crystal  space group  system  functional  Bader charge of one O atom 4.3 Å from the defect center [e]
monoclinic HfO2  P21/c  Ba on Hf's site next to Sr on Hf's site, charge -2, on the O site with 3 Hf at 2.04 to 2.14 Å  r²SCAN  -1.32